Nb2W3Ta2 (R-3m) / HSE06 / energy of formation 0.0 eV per atom